DFT-r2SCAN gives W2CoIr3 (P21/m) a cell volume per atom of 14.1 A^3/atom.
DFT-HSE06 predicts that TlNbO3 (Fd-3m, #227) has a calculated band-gap energy of 1.04 eV.
DFT-r2SCAN predicts that CsOs16Si14Sb2 (I4/mmm, #139) has a rigidity modulus of 78 GPa and a Young's modulus E of 196 GPa.
G₀W₀@r2SCAN (with r2SCAN's spin-orbit coupling added) gives trirutile ZnTa2O6 a calculated direct bandgap E_g,dir (G0W0 with SOC) of 4.77 eV and a calculated ΔE_g (direct minus fundamental, SOC-corrected G0W0) of 0.00 eV.
DFT-r2SCAN gives Re23OsAl24Si24 (Amm2, #38) an incompressibility of 226 GPa.
DFT-r2SCAN predicts that Ag3Cl2F2 (P-1, #2) has a theoretical density of 5.48 g/cm³, an energy above the convex hull of competing phases of 3 meV per atom, a cohesion energy of 2.79 eV/atom and a density of states at the Fermi energy of 0.50 per eV per atom.
DFT-r2SCAN gives Mn11RhSe12 (C2/m, #12) a theoretical density of 5.87 g/cm³ and an energy above the convex hull of competing phases of 44 meV per atom.
DFT-r2SCAN predicts that Sc6Os6Ga16Sn (Fm-3m, #225) has a rigidity modulus of 71 GPa and a Young's modulus E of 178 GPa.